DFT results

Calculations on AlGaInP3 (space group P3m1) (+1% (0001) biaxial strain) with revPBE yield a computed energy gap of 1.18 eV. With DFT (PBEsol), we obtain for Al3CuIrNi (space group Cmcm) a DOS near EF (about ±0.4 eV) of 0.417 states/eV per atom. Calculations on Co2Li3O6V (space group C2/m) with DFT (PBEsol) yield an a-axis length of 14.73 angstrom, a lattice parameter b of 2.831 angstrom, a lattice parameter c of 4.978 angstrom, a density of 4.842 g/cm3, a mean nearest-neighbour distance of 1.963 angstrom and a ∠(a, c) of the conventional cell of 109.3 °. With DFT (PBEsol), we obtain for O4SiTi (space group P63) a density of 1.880 g/cm3, a mean nearest-neighbour distance of 1.655 angstrom and an a-axis length of 5.594 angstrom.